Crystal	Case	Method	Remark	Surface stress component parallel to the 7.14 Å lattice vector (positive = tensile) [N/m]	Surface stress perpendicular to the 7.14 Å cell edge (tensile positive) [N/m]	Magnitude of the surface shear stress along the 7.14 Å cell edge [N/m]
free-standing (111) slab of polar orthorhombic (Pca21) Hf0.5Zr0.5O2 with 3 cation layers	polar axis along c, alternating Hf and Zr planes, 1 OH⁻ adsorbed on the positive surface and 1 H⁺ on the negative surface per 45 Å² cell	r²SCAN+rVV10	not checked against measurements	5.29	2.95	0.17